At the r2SCAN with semicore states level, a Zn atom (bonded to 4 O at 1.93 to 2.20 Å) in amorphous In-Zn mixed oxide with a molar In-to-Zn ratio of 1:5 (defect-free, quenched sample 5) (remark: such values missed their lab check; a learned potential made the glass; the sign means little, as η is near 1) shows a QCC C_Q for Zn-67 of 28.1 MHz.

According to LAK on r2SCAN geometries, a Zn atom (bonded to 4 O at 1.92 to 2.05 Å) (the lower in coupling of 2 such) in amorphous Ga-Zn mixed oxide with a molar Ga-to-Zn ratio of 1:5 (defect-free, quenched sample 6) (remark: such values missed their lab check; a learned potential made the glass) has a QCC C_Q for Zn-67 of 12.9 MHz.